First-principles data

- a-InGaZnO₄ model prepared by cooling at 3 K/ps, O atom (bonded to 1 In, 1 Ga and 1 Zn; 2.60 Å from the defect) at an O vacancy holding two H (charge +2; as one H on metal and a hydroxyl; the missing O was bonded to 3 Ga; nearest metals Ga at 1.6 Å, Ga at 2.1 Å, Ga at 2.7 Å, Ga at 2.9 Å and In at 3.4 Å): r2SCAN (remark: not checked against measurements; a learned potential made the glass; includes a lasting rearrangement of the glass; without the cell's charged background, about 0.2 eV higher per unit of positive charge; with the core hole its sign may differ) initial-state O 1s binding-energy shift (relative to its element's mean in the defect-free film) 0.00 eV, initial-state O 1s binding-energy shift (relative to the same atom without the defect) -0.18 eV